formula  case  method  remark  I_IR per cell (in-plane, x + y) [km/mol]
amorphous SiO₂ with a surface OH density of 4.1 nm⁻²  band of the Si-I stretch of I bonded to Si (mixed with the skeletal bend at SiH2 bonded to I and O; one mode per cell) at the reacting site after the step O-H* + SiH2I2 → O-SiH2I* + HI, 1.5 nm² supercell  PBEsol  not checked against measurements; one small patch, and a learned potential made the glass; the product may have lower forms; less sure, as it couples to atoms that were held; rough, from few k-points  110
hydroxyl-covered (0001) face of alpha-Al₂O₃ with 15.3 bridged OH groups/nm²  band of the Mo-O stretch of O bonded to Al and Mo (one mode per cell) at the reacting site before the step O-H* + O-MoF5* → (O)2MoF4* + HF (earlier: MoF6 binds at O-H and loses F as HF), 1.4 nm² supercell  PBEsol  not checked against measurements; rough, from few k-points  20